{"formula": "solid Ti2(thd)2(OiPr)6", "case": "molecular crystal, space group P-1, 1 formula unit per primitive cell, hypothetical packing copied from the Hf analogue, an ordered model of a disordered crystal", "xc": "rev-vdW-DF2", "remark": "this method missed its lab check on differences between like compounds; melting and decomposition are ignored; this method overstates metal-organics' vapor pressures, on average over tenfold; a very soft mode may overstate the entropy and pressure; this functional's sublimation energies depend on the pseudopotentials", "log10 of the vapor pressure in Pa (25 °C)": -7.0, "log10 of the vapor pressure in Pa (125 °C)": 0.1, "log10 of the vapor pressure in Pa (175 °C)": 2.5, "log10 of the vapor pressure in Pa (225 °C)": 4.4, "sublimation temperature at a vapor pressure of 1 Torr [K]": 439}
{"formula": "decomposition of surface-bound CH2CH(CH2)O to surface-bound CH2CHCH2 and oxygen adatom on Ir(100)", "xc": "harmonic transition-state theory on optB88-vdW//rev-vdW-DF2", "remark": "the same calculation in rev-vdW-DF2 missed its lab check on barriers", "log10 of the forward rate constant in s⁻¹ (200 °C)": 8.0, "log10 of the forward rate constant in s⁻¹ (300 °C)": 9.0, "log10 of the forward rate constant in s⁻¹ (400 °C)": 9.8, "log10 of the backward rate constant in s⁻¹ (300 °C, per site at unit coverages)": 5.4}
{"formula": "wurtzite AlN", "sg": "P63mc", "case": "S on N's site next to a vacancy of Al, charge 0, spin 1, about Cs symmetry, nucleus: N with 4 Al at 1.89 to 1.90 Å, 2.9 Å from the atom with the most spin, mean of 2 alike, the lower in isotropic coupling's size of 2 such", "xc": "hybrid DFT (HSE06)", "principal ¹⁴N hyperfine value (smallest in size) [MHz]": 0.82, "principal ¹⁴N hyperfine value (middle in size) [MHz]": 0.83, "principal ¹⁴N hyperfine value (largest in size) [MHz]": 3.55, "core-polarization part of the isotropic ¹⁴N hyperfine coupling [MHz]": -0.81}
{"formula": "F-43m phase of AlP with O-for-P substitution at 6.25% of the P positions (doping level 1.5×10²¹ cm⁻³)", "case": "periodic dopant array, charge state q = 0, cell fixed to the undoped r2SCAN lattice, local symmetry 3m, no SOC", "xc": "LAK on r2SCAN geometries", "remark": "not checked against measurements; one dopant per cell can't show mixed charge states", "number of free carriers per dopant in the host's bands": 0.00}
{"formula": "(0001) face of beta-Si3N4 carrying 6.0 NH2 sites and 6.0 NH sites per nm²", "case": "band of the Si-N stretch of NH2 bonded to Si (mixed with the motion of the slab's own bonds; one mode per cell) at the reacting site after the step N-HfCl3* + N2H4 → N-HfCl2(NHNH2)* + HCl (earlier: HfCl4 binds at N-H and loses Cl as HCl), supercell cross-section 1.5 nm²", "xc": "DFT-PBEsol", "remark": "such values missed their lab check in r2SCAN+rVV10; the product may have lower forms", "harmonic wavenumber [cm-1]": 879}
{"formula": "electron-attachment-induced fragmentation of vapor-phase LaCl2(NiPr2) into LaCl(NiPr2)⁻ and neutral Cl", "xc": "PBE0-D3(BJ)//ωB97X-D3(BJ)", "remark": "not checked against measurements", "thermochemical threshold energy at 0 K [eV]": 4.62}
{"formula": "reaction Ni(iPr-dad)2* → Ni(iPr-dad)* + iPr-dad* on Ni/Si-terminated NiSi(111) precovered with 2.6 Si per nm²", "case": "1.54 nm² cell, iPr-dad: 1,4-diisopropyl-1,4-diazabutadiene", "xc": "harmonic transition-state theory on RPBE//rev-vdW-DF2", "remark": "the saddle has no imaginary mode on a rigid slab; the surface itself rearranges; DFT didn't follow the whole path; may be too fast, as any rise to the separated fragments isn't counted", "log10 of the reaction probability per collision from the gas (300 °C)": -18.2}
{"formula": "bare aluminum (111) substrate", "case": "band of the C-C stretch of CH bonded to two C and Ru (the lower in wavenumber of 2 such; one mode per cell) at the reacting site after the step RuCp2 → Ru(C5H5)* + C5H5*, supercell cross-section 1.1 nm²", "xc": "r2SCAN+rVV10", "remark": "such values missed their lab check in r2SCAN+rVV10; the product may have lower forms", "harmonic wavenumber [cm-1]": 1121, "harmonic wavenumber with D in place of H [cm-1]": 1064}
{"formula": "m-HfO2(001)/a-SiO2 heterostructure", "case": "Si atom (bonded to 1 H at 1.48 Å and 4 O at 1.67 to 1.76 Å; bonded to the added H; 4.7 Å into the amorphous SiO2 from the interface) at interstitial H (charge -1; 4.7 Å into the amorphous SiO2 from the interface) in a stack", "xc": "hybrid DFT (HSE06)", "remark": "one small model of the interface", "intrinsic-atomic-orbital (IAO) charge of Si (ground state) [e]": 1.54}
{"formula": "monoclinic zirconium oxide", "case": "defect pair of Al at the Zr position and Y at the Zr position (AlZr–YZr), charge -1, spin 1/2, about C1 symmetry, nucleus: Zr with 7 O at 2.03 to 2.33 Å, 3.72 Å from the atom with the most spin", "xc": "PBEsol on HSE06 geometries", "remark": "this charge is never the stable one; the isotropic part lacks core polarization", "axial ⁹¹Zr hyperfine coupling b (A∥ = a + 2b) [MHz]": -1.28}
{"formula": "the reaction Al(CH3CH(CH2)CH3)F2* → Al(CH3CH(CH2)CH3)F* + F* on Al-terminated NiAl(100)", "xc": "rev-vdW-DF2", "remark": "this method missed its lab check", "activation barrier from the adsorbed reactant [eV]": 0.41, "energy of the transition state relative to the gas-phase reactant [eV]": -2.23}
{"formula": "the first transition state in the aqueous cleavage of the Si-N bond of SiF3-NHSiH3 (a cluster model of silicon nitride) by acid hydrolysis with H3O⁺", "case": "6 further explicit waters, etchant at 1 mol/L, associative path; at this point: Si-O forms", "xc": "B3LYP-D4/C-PCM", "Si-N distance (bond to the leaving group) [Å]": 1.680, "magnitude of the imaginary frequency [cm-1]": 137, "Si-O distance (forming bond) [Å]": 2.305, "angle between the forming bond and the bond to the leaving group [degrees]": 84}
{"formula": "one iridium atom incorporated on the rhodium sublattice of RhAl at 2.3 Å below the Al/Rh-terminated (110) face", "xc": "r2SCAN+rVV10 on rescaled rev-vdW-DF2 geometries", "remark": "the same calculation in rev-vdW-DF2 missed its lab check on pure metals; reference state: run without spin, though it may be magnetic", "segregation energy (from the like site 4.3 Å deep, negative if this site is favored) [eV]": 0.05}
{"formula": "ring cleavage of surface-bound cyclo[CCH(O)CH2CH2CCHCHCH] to give the open-chain species CHCHCCH(O)CH2CH2CCH* on Rh(100)", "xc": "r2SCAN+rVV10//rev-vdW-DF2", "remark": "not checked against measurements", "reaction energy (each species adsorbed separately) [eV]": -0.61}
{"formula": "zinc-blende gallium(III) arsenide", "case": "defect pair of Si at the As position and a Ga vacancy (SiAs–VGa), charge -1, spin 1/2, about Cs symmetry, nucleus: As with 4 Ga at 2.45 to 2.47 Å, 3.99 Å from the atom with the most spin, mean of 2 alike", "xc": "hybrid DFT (HSE06)", "remark": "this charge is never the stable one", "quadrupole coupling eQVzz/h of ⁷⁵As [MHz]": 16.1, "field-gradient asymmetry η": 0.20, "net spin on the atom (in its Voronoi cell) [electrons]": 0.043, "net s spin on the atom (in its PAW sphere) [electrons]": 0.002, "net p spin on the atom (in its PAW sphere) [electrons]": 0.024}
{"formula": "amorphous In-Ga-Zn oxide (In:Ga:Zn = 1:2:1)", "case": "In atom (with a share of the trapped electrons; neighbours O at 2.13, 2.19, 2.23, 2.30 and 2.47 Å; nearest metal Zn at 2.66 Å; 2.08 Å from the defect) at an O vacancy (charge 0; the missing O was bonded to 2 In, 1 Ga and 1 Zn; nearest metals Zn at 1.7 Å, In at 2.1 Å, In at 2.1 Å, Ga at 2.5 Å and In at 3.3 Å)", "xc": "DFT (r2SCAN)", "remark": "such values missed their lab check, which had only other elements; a learned potential made the glass", "quadrupole coupling C_Q of ¹¹⁵In [MHz]": -88, "field-gradient asymmetry η": 0.50}
{"formula": "the aqueous cleavage of the Y-O bond of Y(OH)F(H2O)-OY(OH)2(H2O) (a cluster model of Y2O3) by HCl", "case": "3 further explicit waters, etchant at 1 mol/L, its parts already together, a path on which the metal first binds the new group", "xc": "ωB97M-V/C-PCM//B3LYP-D4", "remark": "this method missed its lab check; the metal has fewer neighbors than in many solids, so may react far more easily than its film; the metal may hold too few waters; ωB97M-V's barriers on metals are below measured ones; forms with a further bridge, which can be much lower, were left out", "log10 of the Eyring rate per bond in s⁻¹ (25 °C, 1 mol/L of preassociated etchant)": 0.3}
{"formula": "4H-carborundum", "sg": "P63mc, no. 186", "case": "defect pair of interstitial C and interstitial C (C_i–C_i), lowest-energy configuration for each charge state", "xc": "hybrid DFT (HSE06)", "remark": "not checked against measurements", "lowest principal value of the elastic dipole (positive if it expands the crystal) (charge +1, Fermi level at the valence band top) [eV]": 8.9, "middle principal value of the elastic dipole (positive if it expands the crystal) (charge +1, Fermi level at the valence band top) [eV]": 19.3, "highest principal value of the elastic dipole (positive if it expands the crystal) (charge +1, Fermi level at the valence band top) [eV]": 59.8}
{"formula": "HfZrO4", "sg": "Pc", "case": "W on Hf's site next to a vacancy of O, polar orthorhombic phase, Hf and Zr in alternate (001) planes, charge -1, spin 1/2, on the O site with 1 Hf and 2 Zr at a mean 2.11 Å, about C1 symmetry, nucleus: Zr with 7 O at 2.03 to 2.32 Å, 3.44 Å from the atom with the most spin", "xc": "DD-PBE0 on HSE06 geometries", "remark": "this charge is never the stable one; the ground state is unsure", "net spin on the atom (in its Voronoi cell) [electrons]": 0.008}
{"formula": "amorphous ternary oxide containing gallium and zinc in a mole ratio of 5 to 1", "case": "O atom (bonded to 3 Ga; 2.72 Å from the defect) at interstitial H (charge +1; as a hydroxyl; nearest metals Ga at 2.3 Å, Ga at 2.4 Å, Ga at 2.7 Å, Ga at 2.9 Å and Ga at 3.1 Å)", "xc": "DFT (r2SCAN)", "remark": "such values missed their lab check; a learned potential made the glass", "quadrupole coupling C_Q of ¹⁷O [MHz]": 4.67, "field-gradient asymmetry η": 0.58}
{"formula": "In2O3 with an amorphous structure", "case": "H atom (neighbours In at 1.85 Å (which has 5 O); nearest O at 2.69 and 2.76 Å) at interstitial H (charge -1; as H on metal; nearest metals In at 1.9 Å, In at 2.8 Å, In at 2.8 Å, In at 3.1 Å and In at 3.5 Å)", "xc": "HSE06 on r2SCAN geometries", "remark": "such values missed their lab check, which had only other elements; a learned potential made the glass; usually not the lowest form at this charge", "quadrupole coupling C_Q of ²H [MHz]": 0.042, "field-gradient asymmetry η": 0.17}
{"formula": "anatase titania", "sg": "I41/amd, no. 141", "case": "Er at the Ti position (ErTi), dopant-favourable growth limit, (Δμ_Er, Δμ_Ti) = (-8.29, -7.8) eV with respect to the elements", "xc": "r2SCAN with HSE06 band edges", "remark": "the guest's 4f shell is frozen; not checked against measurements", "formation energy with Fermi level at valence band top (charge +3) [eV]": 1.44, "formation energy with Fermi level at valence band top (charge +1) [eV]": 2.15}
{"formula": "a-InGaZnO (In:Ga:Zn = 5:1:6)", "case": "Zn atom (neighbours O at 1.92, 2.02 and 2.04 Å; H at 1.63 Å; nearest metal Zn at 2.91 Å; 1.63 Å from the defect) at interstitial H (charge -1; as H on metal; nearest metals Zn at 1.6 Å, Zn at 1.9 Å, In at 2.0 Å, Zn at 2.2 Å and In at 3.4 Å)", "xc": "r2SCAN ΔSCF", "remark": "not checked against measurements; a learned potential made the glass; usually not the lowest form at this charge; without the cell's charged background, about 0.2 eV higher per unit of positive charge", "core-level Zn 2p binding-energy shift (relative to its element's mean in the defect-free film) [eV]": 0.49}
{"formula": "aqueous cleavage of the Si-O bond of Si(OH)F2-OH by two HF", "case": "associative route in 1 M pre-associated etchant with 3 extra explicit solvent waters", "xc": "LC-ωPBE-D3(BJ)/SMD//B3LYP-D4", "remark": "this method missed its lab check", "Gibbs energy barrier at 25 °C (largest rise from the reactants or any minimum reached first) [kJ/mol]": 44.2, "log10 of the Eyring rate per bond in s⁻¹ (25 °C, 1 mol/L of preassociated etchant)": 5.1}
{"formula": "zincite (zinc(II) oxide)", "case": "defect pair of S at the O position and a Zn vacancy (SO–VZn), lowest-energy configuration for each charge state", "xc": "DFT (r2SCAN)", "remark": "not checked against measurements", "transition level above valence band (0/-2) [eV]": 0.71, "pressure coefficient of the transition level's height above the valence band (0/-2) [meV/GPa]": 9, "pressure coefficient of the transition level's depth below the conduction band (0/-2) [meV/GPa]": 2}
{"formula": "thermal ALD of MoSi2 on Mo/Si-terminated tetragonal MoSi2(110) from MoO2Br2, then SiHCl3, then H2", "case": "doses: 10 Pa for 2 s then 100 Pa for 10 s then 100 Pa for 10 s, with 5 s purges", "xc": "a mean-field microkinetic model on RPBE//rev-vdW-DF2 (worse than guessing on published processes)", "remark": "this model missed its lab check; some by-products' volatility is assumed; self-limited growth, with solid SiO2 favoured", "net Mo growth per cycle (300 °C) [atoms/nm²]": 1.1, "net Si growth per cycle (300 °C) [atoms/nm²]": 2.1}
{"formula": "a-InGaZnO (In:Ga:Zn = 3:1:1)", "case": "O atom (bonded to 2 In and 2 Zn; 2.90 Å from the defect) at an O vacancy (charge 0; the missing O was bonded to 2 In and 2 Zn; nearest metals Zn at 1.5 Å, In at 1.9 Å, In at 2.3 Å, Zn at 2.3 Å and Zn at 3.5 Å)", "xc": "DFT (r2SCAN)", "remark": "not checked against measurements; a learned potential made the glass; it may ionize in a larger cell; with the core hole its sign may differ", "initial-state O 1s binding-energy shift (relative to its element's mean in the defect-free film) [eV]": 0.37, "initial-state O 1s binding-energy shift (relative to the same atom without the defect) [eV]": 0.13}
{"formula": "the reaction NH3* + F* → NH2* + HF* on Al/Cu-terminated θ-CuAl2(101)", "xc": "r2SCAN+rVV10//rev-vdW-DF2", "remark": "the same calculation in rev-vdW-DF2 missed its lab check; a lower minimum lies just before the saddle", "activation barrier from the separately adsorbed reactants [eV]": 1.47}
{"formula": "m-hafnium dioxide", "case": "defect pair of Y at the Hf position and an O vacancy (YHf–VO), 3-coordinate O site, mean O–Hf bond length 2.08 Å, spin-only moments 0 μB (charge +1) and 1 μB (charge 0), charge 0 in a higher-lying local minimum", "xc": "DFT (r2SCAN)", "remark": "from an extrapolated curve; such barriers missed their lab check, and real ones can be far lower", "classical capture barrier from the configuration-coordinate curves (electron capture at charge +1) [eV]": 0.01}
{"formula": "O(2×1)/W(110) with threefold-hollow adsorption at θ_O = 0.5", "case": "N atom (in C2H6N; bonded to 2 C, and to 2 W of the surface) of the adsorbed product of the step Ti(NMe2)4 → Ti(NMe2)3* + NMe2*, coverage 0.88 × 10¹⁴ cm⁻²", "xc": "RPBE ΔSCF on r2SCAN+rVV10 geometries", "remark": "its lab check passed, but had no case like this; the product may have lower forms", "core-level N 1s binding energy (from the Fermi level, calibrated to one measured line) [eV]": 398.56}
{"formula": "reaction MoCp2Cl2* → MoCp2Cl* + Cl* on Mo(110) precovered with 1.7 (Cp) per nm²", "case": "cell cross-section 1.75 nm^2", "xc": "harmonic transition-state theory on RPBE//rev-vdW-DF2", "remark": "the path may rise further; any barrier to entering the layer is left out; only an estimate, as no saddle converged; may be too fast, as any rise to the separated fragments isn't counted; further bonds break past the saddle", "log10 of the reaction probability per collision from the gas (300 °C, if the layer doesn't block it)": -7.6}
{"formula": "α-aluminium oxide", "case": "W at the Al position (WAl), total magnetic moment 3 μB for q = 0 and 2 μB for q = -1", "xc": "DD-r2SCAN + one-dimensional multiphonon theory with HSE06 coupling", "remark": "a lower state was found; other routes probably dominate; such values missed their lab check badly, and real capture can be far faster", "direct multiphonon capture cross-section at 300 K (electron capture at charge 0) [cm²]": 6.4e-18}